[r²SCAN] thallium lutetium selenide (TlLuSe2) [P6_3/mmc, hexagonal]: volume = 28.3 Å³/atom
[TASK] Y3Au3Sb4 [I-43d]: calculated excess of the least direct gap over the band gap in TASK = 0.09 eV
[r2SCAN+U] K2CoMnF6 [Fm-3m]: largest atomic moment = 4.22 μB, magnetisation = 0.17 T, lead of parallel spins over the best other order = -45 meV per magnetic atom
[r²SCAN] LiNbOsSn intermetallic [F-43m, cubic]: shear modulus = 81 GPa, Young's modulus = 212 GPa
[HSE] SrFeScO4 [R3m]: band gap by HSE06 = 3.24 eV
[GGA-PBEsol] BaWO4 (barium tungsten oxide) [P4/nbm, tetragonal]: net moment = 0.00 μB/atom
[r2SCAN+rVV10] rubidium mercury selenide (Rb2HgSe2) [Ibam, orthorhombic]: net moment = 0.00 μB/atom
[r²SCAN] zirconium zinc antimonide (Zr5ZnSb3) [P6_3/mcm, hexagonal]: density = 7.80 g/cm³, cohesive energy = 4.99 eV/atom, states at Fermi level = 0.42 per eV per atom
[GGA-PBE] BaMgTiO4 [Cc]: calculated least direct gap = 4.11 eV
[r2SCAN+rVV10] HfCl2F2 [I4/mmm, tetragonal]: energy of formation = -3.05 eV/atom
[GGA-PBE] NbNiAl intermetallic [F-43m, cubic]: net moment = 0.00 μB/atom
[r²SCAN] strontium uranium titanium oxide (SrUTi2O6) [C2, monoclinic]: largest atomic moment = 2.38 μB, magnetisation = 0.21 T, size of the spin polarisation at Fermi level = 48 %, lead of parallel spins over the best other order = 24 meV per magnetic atom
[r2SCAN+U] Fe2OCl2 [I4/mmm, tetragonal]: spin polarisation of a current along its best direction = 0.0 %, largest altermagnetic splitting = 0.00 eV, mean altermagnetic splitting = 0.000 eV, lead of the best altermagnetic order over the best other = -0.4 meV per magnetic atom
[HSE] Li4CrN3 [C2/m]: calculated band gap = 2.00 eV
[r2SCAN+rVV10] calcium iron phosphide (CaFe2P2) [I4/mmm, tetragonal]: energy of formation = -0.75 eV/atom
[r²SCAN] ZnGeTeO6 [P4_2nm, tetragonal]: density = 6.41 g/cm³, energy above competing phases = 7 meV/atom, cohesive energy = 4.17 eV/atom
[r2SCAN+rVV10] RhO(OH) [R3m]: density = 6.15 g/cm³, cohesive energy = 4.47 eV/atom
[r2SCAN+rVV10] LuHTe [P-6m2, hexagonal]: volume = 18.1 Å³/atom
[GGA-PBE] NaSbSe2 [C2/c, monoclinic]: volume = 27.9 Å³/atom
[r2SCAN+rVV10] CsMnCl3 (caesium manganese chloride) [P6_3/mmc, hexagonal]: density = 3.56 g/cm³, energy above competing phases = -26 meV/atom, cohesive energy = 3.66 eV/atom; vs experiment: CsMnCl3 (CsMnCl3 I (rhombohedral, 9-layer), R-3m): density = 3.49 g/cm³ (X-ray density)
[r²SCAN] cobalt chromium oxide (CoCrO3) [R3c, rhombohedral]: energy of formation = -1.85 eV/atom
[r2SCAN+rVV10] monoclinic ferric niobate [P2/c, monoclinic]: largest atomic moment = 3.86 μB, magnetisation = 0.00 T, lead of parallel spins over the best other order = -25.9 meV per magnetic atom
[r²SCAN] Ba2SbTe [C2/m, monoclinic]: net moment = 0.00 μB/atom
[r²SCAN] AgScS2 [P1], no spin: volume = 20.8 Å³/atom